{"compound": "shorted Hf0.5Zr0.5O2-based FeCAP (Pca21 phase, (111) orientation) with Pt(111) electrodes", "system": "6 cation planes thick, ordered alloy, fcc Pt strained to fit the film, abrupt single-domain model, polarization counted from cubic fluorite, with 1/2 N added for each outermost cation at its top interface", "method": "LDA on r2SCAN+rVV10 geometries", "remark": "not checked against measurements; an electrode reconstructed", "up-minus-down polarization difference in n-type SBH, averaged over both electrodes [eV]": -0.35, "up-polarity energy with respect to down polarity [J/m^2]": 0.00}